DFT results

| Crystal | Symmetry | Case | Method | Lowest optical phonon at the zone centre (negative if imaginary) [cm⁻¹] |
|---|---|---|---|---|
| InGa₂PAs₂ | P3m1 | +3% uniaxial strain along [11-20] | r2SCAN | 47.78 |
| RuCoPtAg | Pmmm | - | MACE-MPA-0 (machine-learned potential) | 71.43 |
| MoS₂ | - | sheet, +2% biaxial strain in its plane | PBE | 269.8 |
| Mn₂FeNi₃ | Pmmm | - | PET-OMat-S (machine-learned potential) | 112.5 |